Cd3ZnS2Te2 (Pm, #6) was studied in Stillinger-Weber (force field), where its volume equals 27.6 Å³ per atom.
Within vdW-DF, an isolated sheet of WSeTe (parallel bilayer, Te-on-Se stacking) (remark: doubtful) is found to have an electron affinity of 4.77 eV.
Within DFT (PBEsol), Sc2InGaAl2N6 (P4mm, #99) (superlattice with a 1 + 1 repeat) is found to have a mean electron effective mass of 0.26 electron masses.
Within RPBE, Hf2TaNbC2N2 (R3m, #160) (superlattice with a 1 + 1 repeat) is found to have a density of states within about 0.4 eV of the Fermi level of 0.309 states/eV per atom.
RuCoZnSi (F-43m, #216) was studied in DFT (LDA), where its density of states within about 0.4 eV of the Fermi level equals 0.443 states/eV per atom.
Ti4AlInN2 (P-6m2, #187) (superlattice with a 1 + 1 repeat) was studied in DFT (PBEsol), where its formation energy equals -1.26 eV per atom.
Within DFT (LDA), an isolated sheet of HfSSe (parallel bilayer, S-on-Se stacking) (remark: doubtful) is found to have an ionization potential of 5.84 eV.
Within PBE+D3(BJ), an isolated sheet of SbNbC2 is found to have a formation energy of 0.73 eV per atom.